Simulation summary

rev-vdW-DF2 run on PtNF in P3m1, at p = 2 GPa finished: a = 3.062 angstrom, lattice parameter c = 4.496 angstrom, density = 10.37 g/cc, mean nearest-neighbour distance = 2.090 angstrom, mean N-site bond distance (CN = 3) = 2.027 angstrom
PBEsol run on In2TeS in R-3m, at p = 4 GPa finished: a = 4.099 angstrom, lattice parameter c = 19.50 angstrom, density = 6.833 g/cc, mean nearest-neighbour distance = 2.823 angstrom, shortest In–X distance (X in the first shell) = 2.771 angstrom, longest In bond length in the first coordination shell = 2.979 angstrom